First-principles data

BCl2 adsorbed on Mo(110) precovered with 23.2 B per nm², 1.12 nm² cell | rev-vdW-DF2 | net Bader charge of the adsorbate: 0.01 e | adsorption-induced work function change: 0.00 eV | wavenumber of the stiffest harmonic adsorbate mode: 856 1/cm